Formula; Space group; System; Theory; Remark; Result; experiment
AlNbO4; Pbcn; -2.4% biaxial strain in the (001) plane; r2SCAN meta-GGA; -; volume 9.8 Å^3/atom; -
tetragonal Li2MgTa2O7; I4/mmm, tetragonal; -; DFT (PBE); -; formation energy from the elements -2.55 eV/atom; -
Mo2Se3Te; P3m1; -0.5% biaxial strain in the (0001) plane; PBE+D3(BJ); doubtful; "relative permittivity ε_r (electronic contribution, averaged over directions) 15.65; directionally averaged long-wavelength refractive index 3.956"; -
trigonal Ru2PtNi; P3m1, trigonal; -0.5% (0001) biaxial strain; r2SCAN meta-GGA; -; "mean Fermi velocity ⟨v_F⟩ 3.325 10⁵ m/s; E(ε) − E(0) 1.192 meV per atom; average in-plane normal stress (+ tensile, − compressive) -2.588 GPa"; -
CuPt-ordered InGaSb2; R3m, rhombohedral; under an applied pressure of 2 GPa; DFT (PBE); without LO-TO splitting; highest optical phonon frequency at Γ 214 cm^-1; -
D03 Fe3Al; -; under an applied pressure of 5 GPa; WC; -; total magnetic moment per atom 1.39 μB per atom; Fe3Al (Fm-3m) at ambient pressure: saturation moment per atom = 1.3 μB
hexagonal HfSiC2; P63mc, hexagonal; -; DFT (PBE); -; "ρ 7.151 g/cc; mean nearest-neighbour (NN) spacing 1.959 Å; lattice constant a 3.379 Å; lattice constant c 10.83 Å; mean bond length between the Hf site and its 4 nearest neighbours 2.136 Å"; -
orthorhombic CsInSe; Cmcm, orthorhombic; -; MACE-MPA-0 (machine-learned potential); without LO-TO splitting; highest optical phonon frequency at Γ 151 cm^-1; -
triclinic Na2Mn5Si4O14; P1, triclinic; -; PBE+U; -; volume 12.8 Å^3/atom; -
monoclinic Pt2SSe3; C2/m, monoclinic; -; PW91; doubtful: it includes the strain energy of another functional's geometry; E − E(Pm ordering) -2.533 meV per atom; -
HfZrS2Se2; -; two-dimensional structure, strained -2% along both in-plane axes; DFT (PBE); -; theoretical E_g^dir 0.602 eV; -
alpha-Sn; -; -; PBE+D3(BJ); -; near-Fermi-level density of states (DOS, window half-width ≈ 0.2 eV) 0.064 states/eV per atom; -
rhombohedral Bi2Te2Se; R-3m, rhombohedral; -4.5% biaxial (0001) strain at constant perpendicular cell length; SevenNet-0+D3(BJ) (machine-learned potential); -; lowest zone-center optical phonon frequency (negative if imaginary) 45.71 cm^-1; -
InAs; -; -; HSE06 hybrid DFT; -; theoretical bandgap energy 0.40 eV; band gap = 0.36 eV (sphalerite, at Γ)
hexagonal CaGa2P2; P63/mmc, hexagonal; +0.8% (0001) biaxial strain; r2SCAN+D4; -; theoretical E_g^dir 0.953 eV; -
tetragonal Li2TiGeO5; P4/nmm, tetragonal; under an applied pressure of 10 GPa; PET-OMat-S (machine-learned potential); -; volume 10.1 Å^3/atom; -